DFT results

Task: estimate the r2SCAN+rVV10 result for Ag3PS4 [Pmn21].
Answer: B0 54 GPa

Q: What does r2SCAN give for NdCrB4 [Cmmm] (remark: 4f moments left out)?
A: The net magnetization is 0.00 μB per atom.

Q: What does HSE06 give for PtSe [P42/m]?
A: The formation energy per atom is -0.48 eV per atom.

Q: What does r2SCAN give for Y2GaSbO7 [Imma]?
A: The B0 is 192 GPa.

Q: What does r2SCAN give for the (1 0 0) facet of As2TeO8 [P21/c]?
A: The surface energy is 0.62 J/m2.

Task: estimate the r2SCAN+U result for Pt2VO6 [C2/m].
Answer: modulus of elasticity in shear 70 GPa and Young's modulus of elasticity 186 GPa

Q: What does r2SCAN give for ScTi2B4C [R-3m]?
A: The formation energy per atom is -1.00 eV per atom.

Task: estimate the r2SCAN+rVV10 result for Sc5SiTe5 [C2/m].
Answer: formation energy per atom -1.31 eV per atom

Q: What does r2SCAN+rVV10 give for GeAs4Se8 [F-43m]?
A: The B0 is 40 GPa.

Task: estimate the r2SCAN result for the (10-11) facet of WMoC2 [P-6m2].
Answer: surface energy 3.61 J/m2

Q: What does r2SCAN give for the (0 0 1) facet of CaIn4Pb5 [P4/mmm]?
A: The surface energy is 0.31 J/m2.

Q: What does r2SCAN give for Sc4AlN4 [I4/mmm] (spin-orbit: if heavy)?
A: The ρ(300 K) for 8 nm × 8 nm wire (r2SCAN, SOC-corrected where applicable) is 57.7 μΩ·cm.